* a-Al2O3 (7.2 OH/nm²), reaction C3H9OSi* + H2 → C3H10OSi + H* at a full inhibitor layer of hexamethyldisilazane (bound by SiMe3(NHSiMe3) + H* → SiC3H9* + SiC3H11N; 2.7 per nm²), in-plane cell area 1.11 nm²: HSE06-D3(BJ)//r²SCAN+rVV10 (remark: r2SCAN+rVV10 missed its lab check on layers' densities and losses; one patch of a glass that a learned potential made; the slab has a lower form) activation barrier (from the adsorbed state) 1.59 eV, transition-state energy (relative to the separated reactants) 1.52 eV, reaction energy (from the separated reactants to the adsorbed products) 0.87 eV, reaction energy (from the separated reactants to the separated products) 2.22 eV, desorption energy of the gaseous product 1.35 eV
* polar orthorhombic (Pca21) ZrO2 with Ca on 3.12% of the cation sites and compensating vacancies on 1.56% of the O sites, stress-free, one quasi-random Zr31CaO63 cell, lowest unconstrained path found for polarization reversal in 32 formula units: HSE06 on r²SCAN+rVV10 geometries (remark: not checked against measurements) switching barrier 26.7 meV per formula unit
* the aqueous cleavage of the Ga-O bond of Ga(OH)2(H2O)-OZn(OH)(H2O)2 (a cluster model of an oxide of In, Ga, Zn or Sn, such as IGZO or ITO) by oxalic acid, 3 further explicit waters, etchant at 1 mol/L, a path on which the metal first binds the new group: PBE0-D3(BJ)/SMD//B3LYP-D4 (remark: this method missed its lab check; the change with temperature is unreliable; rough, as its top isn't a saddle; the metal has fewer neighbors than in many solids, so may react far more easily than its film; the metal may hold too few waters; ωB97M-V's barriers on metals are below measured ones; forms with a further bridge, which can be much lower, were left out) log10 of the Eyring rate per bond in s⁻¹ (80 °C, 1 mol/L of etchant) 7.5
* InP (space group F-43m) doped with 7.3×10²⁰ cm⁻³ Mg occupying 3.7% of the In sublattice, regular array of uncharged dopant atoms, r2SCAN+rVV10-optimized cell of the undoped host, spin-orbit effects omitted: TASK on r²SCAN geometries (remark: not checked against measurements) shift of the valence band edge on doping (aligned at the host's cores) 0.039 eV, spectral weight kept by the valence band edge 99 %, share of the valence band edge on Mg 0.3 %, shift of the conduction band edge on doping (aligned at the host's cores) 0.082 eV, spectral weight kept by the conduction band edge 95 %, share of the conduction band edge on Mg 0.1 %
* amorphous mixed oxide of indium, gallium and zinc in the atomic proportions 2:1:2, In atom (bonded to 5 O; 3.46 Å from the defect) at interstitial H (charge +1; as a hydroxyl; nearest metals Zn at 2.4 Å, Zn at 2.5 Å, In at 2.8 Å, Ga at 3.0 Å and In at 3.1 Å): LAK on r²SCAN geometries (remark: such values missed their lab check, which had only other elements; a learned potential made the glass) quadrupole coupling C_Q of ¹¹⁵In 154 MHz
* CH3CH(CH3)NC(CH3)NC(CH2)CH3(a) → CH3CH(CH2)NC(CH3)NC(CH2)CH3(a) + H(a) on the Cu(111) facet: optB88-vdW//rev-vdW-DF2 (remark: not checked against measurements) reaction energy (each species adsorbed separately) 0.77 eV
* Al (Fm-3m), Ti-O pair (Ti on Al's site and interstitial O), 108-site supercell, 2.04 Å apart, sharing 3 host neighbours, O beside 3 Al: r2SCAN change in the relaxation volume on pairing 1.6 Å³, largest displacement of a host atom 0.16 Å, Bader charge of Ti 1.05 e, shortest Ti-Al distance 2.75 Å, displacement of Ti off the lattice site 0.12 Å, Bader charge of O -1.77 e
* Si(001)-(2×1) slab with the remaining surface sites passivated by hydrogen, band of the umbrella of SiH3 bonded to Ge (mixed with the umbrella of SiH3 bonded to Si; one mode per cell) at the reacting site after the step Si2H6(g) → SiH3* + SiH3* (at the two atoms of one dimer (bare Si and bare Ge)), 2.4 nm² per periodic cell: rev-vdW-DF2 (remark: the product may have lower forms) harmonic wavenumber 819 cm-1
* α-quartz SiO2 (P3221), N on O's site next to Sn on Si's site, charge -1, C1 symmetry: HSE06 at r²SCAN's lattice bond length N-Si (at the defect) 1.633 Å
* clean (110) facet of W, reaction HfCp2Cl2 → HfC10H8Cl* + H* + H* + Cl* (in which further bonds part too; HfCp2Cl2 = dichlorobis(cyclopentadienyl)hafnium), cell footprint 1.13 nm², gas pressure set to 10 Pa: transition-state theory on rev-vdW-DF2//r²SCAN+rVV10 (remark: this method missed its lab check on sticking probabilities; other bonds change too; the adsorbed molecule has a nearly broken bond; the saddle covers only part of the step; the saddle may be that of another motion; with estimated vibrations) log10 of the net rate per site in s⁻¹, ignoring competing reactions (150 °C) 4.1, log10 of the net rate per site in s⁻¹, ignoring competing reactions (250 °C) 4.1, log10 of the net rate per site in s⁻¹, ignoring competing reactions (350 °C) 4.0, log10 of the net rate per site in s⁻¹, ignoring competing reactions (450 °C) 4.0
* aqueous-phase [Sn(NO3)(OH)3(H2O)2], octahedral, singlet, ligand bound by 1 O; ligand, in any protonation state: nitrate: B3LYP-D4/C-PCM with no outer waters O-H bond length of the most positive H 0.974 Å, zero-point energy 274.5 kJ/mol, coordination number of Sn 6
* amorphous InGaZnO4 of low density (5.53 g/cm³), O atom (bonded to 2 In and 2 Zn at 2.04 to 2.21 Å), defect-free, quenched sample 2: HSE06 on r²SCAN geometries (remark: such values missed their lab check; a learned potential made the glass) quadrupole coupling C_Q of ¹⁷O 0.99 MHz
* the gas-phase dissociative ionization e⁻ + InH2(tBu) → InH2 + tBu⁺ + 2 e⁻: r²SCAN-D4//ωB97X-D3(BJ) (remark: not checked against measurements) thermochemical threshold energy at 0 K 8.66 eV
* hexagonal germanium oxide, interstitial carbon: r²SCAN with HSE06 band edges (remark: a lower state may be missing) zero phonon line (hole capture at charge +1) 3.12 eV, relaxation energy (hole capture at charge +1) 2.99 eV, mean phonon energy (hole capture at charge +1) 26 meV, lower bound on the Huang Rhys factor (hole capture at charge +1) 113.3, classical barrier to nonradiative capture (hole capture at charge +1) 0.00 eV
* wz-GaN:Be,Sn with 16.7% Be and 16.7% Sn as percentages of all cation sites, cell and ions relaxed to zero stress, single Ga32Be8Sn8N48 SQS cell: LDA (remark: not checked against measurements) electromechanical coupling kt² 2.2 %
* gaseous ZrO, name: zirconium monoxide: binary-encounter-Bethe (BEB) theory on Hartree-Fock orbitals with an ωB97M-V threshold (remark: not checked against measurements; its ionization threshold is unsure; Hartree-Fock's electronic state may differ from DFT's; a ground state's spin is unsure; spin-contaminated) total electron-impact ionization cross section at 50 eV 7.29 Å², total electron-impact ionization cross section at 70 eV 7.29 Å², total electron-impact ionization cross section at 100 eV 6.88 Å², total electron-impact ionization cross section at 200 eV 5.34 Å², total electron-impact ionization cross section at 500 eV 3.12 Å², total electron-impact ionization cross section at 1000 eV 1.89 Å²
* a free-standing (-111) film of 5 cation layers cut from monoclinic (P21/c) HfO2, with 4 H2O taken up on each face per 44 Å² cell: r²SCAN+rVV10 (remark: not checked against measurements; some molecules are loosely bound and turn easily; sensitive to the arrangement of H) mean cation Bader charge in cation layer 1 (counted from the face with the higher vacuum level) 2.66 e, mean cation Bader charge in cation layer 2 (counted from the face with the higher vacuum level) 2.66 e, mean cation Bader charge in cation layer 3 (counted from the face with the higher vacuum level) 2.66 e, mean cation Bader charge in cation layer 4 (counted from the face with the higher vacuum level) 2.65 e, mean cation Bader charge in cation layer 5 (counted from the face with the higher vacuum level) 2.66 e
* rocksalt SrO/BaO (110) superlattice, 2 and 2 cation planes in turn, stress-free, space group Pmmn, pseudocubic axes a ≤ b, single domain at 0 K and fixed strain: r²SCAN+rVV10 with PBEsol's Born charges and ε∞ (remark: not checked against measurements) lowest principal static permittivity 27.2, middle principal static permittivity 31.2, highest principal static permittivity 36.1
* amorphous Ga-Zn oxide (Ga:Zn = 1:5), Ga atom (bonded to 4 O; 3.11 Å from the defect) at an O vacancy (charge +2; the missing O was bonded to 4 Zn; nearest metals Zn at 1.9 Å, Zn at 2.4 Å, Zn at 2.7 Å, Zn at 2.8 Å and Ga at 3.1 Å): r2SCAN (remark: not checked against measurements; a learned potential made the glass; includes a lasting rearrangement of the glass; without the cell's charged background, about 0.2 eV higher per unit of positive charge; with the core hole its sign may differ) initial-state Ga 1s binding-energy shift (relative to its element's mean in the defect-free film) -0.21 eV, initial-state Ga 1s binding-energy shift (relative to the same atom without the defect) 0.10 eV
* rock salt AlN with In on 25% of the cation sites, stress-free, one quasi-random Al36In12N48 cell: LDA (remark: the same calculation in r2SCAN+rVV10 missed its lab check) energy relative to the wurtzite phase 394.8 meV per formula unit
* gas-phase dissociative electron attachment e⁻ + Te(iPr)F → TeF⁻ + iPr: B2GP-PLYP-D3(BJ)//ωB97X-D3(BJ) (remark: not checked against measurements) thermochemical threshold energy at 0 K 0.07 eV
* baddeleyite (zirconium oxide), mercury atom occupying a zirconium lattice site, M_tot = 0 μ_B at q = 0, M_tot = 1 μ_B at q = -1, metastable state at q = 0: HSE06 (remark: one charge is never the lowest (negative U)) transition level above valence band (0/-1) 0.93 eV, transition level below conduction band (0/-1) 4.36 eV
* Si4O5N2/Si(001) stack, Si atom (bonded to 4 Si at 2.32 to 2.38 Å; 2.2 Å into the Si from the interface) in a stack: HSE06 ΔSCF (remark: atoms' shifts narrowly missed their lab check; one small model of the interface; the frozen core made Si's shifts 12% too large in test molecules) core-level Si 2p binding-energy shift (relative to the mean line inside the Si) -0.01 eV
* gas-phase silylation Pt(CH3)2(cod) + SiH4 → Pt(SiH3)(CH3)(cod) + CH4, cod: 1,5-cyclooctadiene: transition-state theory with Eckart tunneling on PBE0-D3(BJ)//ωB97X-D3(BJ) (remark: not checked against measurements) log10 of the rate constant in cm³ molecule⁻¹ s⁻¹ (100 °C, high-pressure limit) -22.9, log10 of the rate constant in cm³ molecule⁻¹ s⁻¹ (200 °C, high-pressure limit) -21.1, log10 of the rate constant in cm³ molecule⁻¹ s⁻¹ (300 °C, high-pressure limit) -19.8, log10 of the rate constant in cm³ molecule⁻¹ s⁻¹ (400 °C, high-pressure limit) -18.9